r2SCAN meta-GGA predicts that an O atom (bonded to 1 Ga and 2 Zn; 1.76 Å from the defect) at an O vacancy (charge +2; the missing O was bonded to 2 Ga and 1 Zn; nearest metals Zn at 2.0 Å, Ga at 2.2 Å, Ga at 2.9 Å, Zn at 3.3 Å and Ga at 3.5 Å) in amorphous ternary oxide containing gallium and zinc in a mole ratio of 1 to 1 (remark: such values missed their lab check; a learned potential made the glass) has a quadrupole coupling C_Q of ¹⁷O of 6.02 MHz and a field-gradient asymmetry η of 0.58.
ωB97M-V//ωB97X-D3(BJ) gives the gas-phase abstraction ScCp2Cl + CH3 → ScCp2 + CH3Cl (remark: this method missed its lab check on activation energies; the saddle lies below the separated products) an activation enthalpy at 298 K (from separated reactants, doublet path) of 108.4 kJ/mol.
HSE06 hybrid DFT predicts that a defect pair of substitutional Ge and substitutional S in Si (charge +1, spin 1/2, about C3v symmetry, nucleus: Si with 1 S at 2.34 Å and 3 Si at 2.34 to 2.37 Å, 4.19 Å from the atom with the most spin, mean of 3 alike) (remark: the isotropic part lacks core polarization) has a principal ²⁹Si hyperfine value (smallest in size) of 1.64 MHz, a principal ²⁹Si hyperfine value (middle in size) of 1.76 MHz and a principal ²⁹Si hyperfine value (largest in size) of -9.65 MHz.
PBE0-D3(BJ)/SMD//B3LYP-D4 gives the attack of aqueous HF2⁻ that breaks the Si–Si bond of the Si cluster model SiH3-SiH3 (2 extra explicit H2O, [etchant] = 1 M, associative pathway) (remark: this method missed its lab check; the change with temperature is unreliable) a log10 of the Eyring rate per bond in s⁻¹ (80 °C, 1 mol/L of etchant) of -3.4.
GGA-PBEsol gives the band of the O-H stretch of hydrogen-bonded OH bonded to Hf and Si (one mode per cell) at the reacting site before the step O-H* + O-HfBr3* → (O)2HfBr2* + HBr (earlier: HfBr4 binds at O-H and loses Br as HBr) on amorphous SiO2 with 4.1 OH per nm² (1.5 nm² cell) (remark: such values missed their lab check in r2SCAN+rVV10; one small patch, and a learned potential made the glass) a harmonic wavenumber of 3283 cm-1.
ωB97M-V//ωB97X-D3(BJ) gives the product complex of the gas-phase protonolysis Ti(CH3CH(CH3)O)4 + CH3OH → Ti(CH3CH(CH3)O)3(CH3O) + CH3CH(CH3)OH (S = 0) (remark: not checked against measurements) an enthalpy at 298 K relative to the separated reactants of -42.0 kJ/mol.
rev-vdW-DF2 predicts that subsurface interstitial H under the Co/Si-terminated CoSi2(110) surface (the most weakly bound atom of an adsorbed layer of 9.9 H atoms/nm² (8 per cell), with the others left on the surface, most stable site up to 2.15 Å deep) has a vibrational frequency of H in the fixed host (lowest of three modes) of 548 cm⁻¹, a vibrational frequency of H in the fixed host (middle of three modes) of 772 cm⁻¹ and a vibrational frequency of H in the fixed host (highest of three modes) of 1430 cm⁻¹.
HSE06 on r2SCAN geometries gives an O atom (bonded to 4 Zn; 3.06 Å from the defect) at an O vacancy (charge +2; the missing O was bonded to 2 Ga and 1 Zn; nearest metals Zn at 2.3 Å, Ga at 2.9 Å, Ga at 2.9 Å, Zn at 3.0 Å and Zn at 3.2 Å) in amorphous ternary oxide containing gallium and zinc in a mole ratio of 1 to 5 (remark: such values missed their lab check; a learned potential made the glass; includes a lasting rearrangement of the glass) a quadrupole coupling C_Q of ¹⁷O of 2.49 MHz.
r2SCAN+rVV10 with HSE06 band edges predicts that Cd incorporated on the Ge sublattice in cristobalite-like GeSe2 (#122) (using elemental reference phases for the atomic chemical potentials) (remark: not checked against measurements) has a formation energy with Fermi level in mid gap of 0.67 eV and a most stable charge with Fermi level in mid gap of -2 e.
DFT-LDA gives (Sr, Ge)-codoped GaN in the rocksalt structure (4.17% and 4.17% of cation sites, respectively) (σ = 0, single SQS configuration, Ga44Sr2Ge2N48) (remark: the same calculation in HSE06 missed its lab check) a calculated band gap (counting any defect levels) of 0.2 eV.
r2SCAN on r2SCAN+rVV10 geometries predicts that a surface Ga atom (bonded to 5 O, and to O of the adsorbate; 1.8 Å below the adsorbate-free surface's top heavy atom) beside reacted acetylacetone (enol) (split into C5H7O2 (on Ga) and H (on O)) on hydroxylated β-Ga2O3(010) surface with 5.8 terminal and 5.8 bridging OH groups per nm² (adsorbed at an areal density of 0.73/nm²) (remark: other products may be lower) has a Bader charge of Ga (ground state) of 2.01 e and a Bader charge of Ga (with the core hole, counting its charge) of 2.44 e.
r2SCAN+rVV10 predicts that the reaction Al(CH3)2* → AlCH3* + CH3* (decomposition of an adsorbed fragment; the group's CH3 moves to a surface Al atom that is bonded to its site, and its Al atom bonds to a surface As atom that is two bonds from its site) at two bonded surface atoms (Al-CH3 and As-Al(CH3)2) on otherwise clean AlAs(110) (1.36 nm² cell) (remark: the surface rearranged as it relaxed) has a zero-point correction to the activation barrier (from the start of the path) of -0.02 eV and a zero-point correction to the reaction energy of 0.02 eV.
optB88-vdW//rev-vdW-DF2 gives Al(N(CH3)2)3(ads) → Al(N(CH3)2)2(ads) + N(CH3)2(ads) on Ni2Al3(10-11), Al termination (remark: this method puts whole depositions too far uphill) a reaction energy (each species adsorbed separately) of -0.15 eV.
HSE06 hybrid DFT predicts that a defect pair of Zn incorporated on the Al sublattice and a H interstitial in corundum (Al2O3) (charge -1, spin 1/2, about C3 symmetry, nucleus: H with 1 Zn at 1.77 Å and 1 Al at 1.95 Å, part of the defect and with the most spin) (remark: this charge is never the stable one) has a principal ¹H hyperfine value (smallest in size) of 1357 MHz, a principal ¹H hyperfine value (middle in size) of 1357 MHz and a principal ¹H hyperfine value (largest in size) of 1376 MHz.
BEEF-vdW on rescaled rev-vdW-DF2 geometries gives inward hopping of N at the Cu (100) facet (most weakly bound atom of a 5.1 atoms/nm² N adlayer (3 per cell), the rest remaining adsorbed, from its most stable subsurface site within 2.15 Å of the surface to its most stable site at a depth of 2.15–4.3 Å) (remark: not checked against measurements; not the effective barrier, as the route passes a lower minimum that would trap the atom) an energy of the saddle point relative to the starting site (without zero-point energy) of 1.18 eV.
LAK on r2SCAN geometries gives a Zn atom (neighbours O at 1.91, 1.96, 1.98 and 1.99 Å; nearest metal Zn at 2.71 Å; 2.54 Å from the defect) at interstitial H (charge +1; as a hydroxyl; nearest metals Zn at 2.5 Å, Zn at 2.5 Å, Zn at 2.6 Å, Ga at 3.1 Å and In at 3.6 Å) in amorphous indium gallium zinc oxide with an atomic ratio of In:Ga:Zn = 1:3:6 (remark: such values missed their lab check; a learned potential made the glass; includes a lasting rearrangement of the glass) a quadrupole coupling C_Q of ⁶⁷Zn of 32.6 MHz and a field-gradient asymmetry η of 0.27.